First-principles data

cubic NiTi3 in Pm-3n was studied in PET-OMat-S (machine-learned potential), where its ΔEf equals -0.20 eV per atom. orthorhombic PtSr3Ba2 in Immm was studied in DFT-r2SCAN, where its density of states N(E) averaged over approximately EF ± 0.4 eV equals 0.943 states/eV per atom. Within revTPSS, orthorhombic InCdSr4Si2 in Pmm2 (1 + 1 superlattice) is found to have a R(589 nm) of 44.24 %, a refractive index at 589 nm of 2.570, an extinction coefficient at 589 nm of 2.386, a refractive index at 193 nm of 0.988 and an extinction coefficient at 193 nm of 1.541. An isolated sheet of WSTe (two layers, parallel, S over Te) was studied in r²SCAN+D3(BJ) (remark: doubtful), where its VBM depth below vacuum equals 3.09 eV. tetragonal PbCaP2 in I-42d was studied in DFT-PBEsol (remark: doubtful: it relaxed to a cell whose proportions differ from the given one's by over 8%), where its electron band mass equals 0.62 m_0. Within DFT (LDA), tetragonal ordered Mo0.5W0.5FePt2 in P4/mmm (2 + 2 superlattice) (remark: doubtful) is found to have a magnetocrystalline anisotropy K per atom (K > 0 for an easy axis) of 0.161 meV per atom and a magnetocrystalline anisotropy energy density (positive for an easy axis) of 1.859 MJ/m³. tetragonal NiCoMo2 in I4/mmm was studied in DFT-PBEsol, where its single-crystal elastic constant C44 equals 174.2 GPa and its Poisson's ratio (Voigt–Reuss–Hill average) equals 0.306. Within DFT-HSE06, rhombohedral Pt3Ni3Mo2 in R-3m (2 + 2 superlattice) is found to have a density of states N(E) averaged over approximately EF ± 0.4 eV of 0.818 states/eV per atom. orthorhombic MnLi2Br2Cl2 in Pmm2 (2 + 2 superlattice) was studied in DFT-PBEsol, where its B0 equals 24 GPa. monoclinic NiCoPdPt3Si3Ge3 in Pm (1 + 1 superlattice) was studied in HSE12s, where its calculated bandgap equals 0.00 eV. Within DFT-r2SCAN, tetragonal ordered Ni2Ge0.5Si0.5 in P4/mmm is found to have an atomic volume of 12.7 Å³/atom. monoclinic ZnMgSbN3 in Cm (2 + 2 superlattice) was studied in TASK, where its electron band mass equals 0.20 m_0. trigonal MgSr2H6 in P-3m1 was studied in DFT-HSE06, where its calculated bandgap equals 3.72 eV. Sc2SeSF2 in P21/m (2 + 2 superlattice) was studied in DFT-HSE06, where its average distance between S and its 13 nearest neighbours equals 2.925 Å and its average distance between Se and its 13 nearest neighbours equals 2.969 Å. Within DFT-r2SCAN, layered lithium niobite is found to have a calculated bandgap of 1.84 eV. Within PET-MAD-S 1.6 (machine-learned potential), cubic VNbAl2O8 in F-43m (1 + 1 superlattice) is found to have an elastic-constant Debye temperature TD of 583.7 K.